layered hexagonal (held flat) AlN with Hf on 6.25% of the cation sites and compensating vacancies on 2.08% of the cation sites, stress-free, one quasi-random Al44Hf3N48 cell
functional: LDA
remark: not checked against measurements
energy above the wurtzite phase: 139.3 meV per formula unit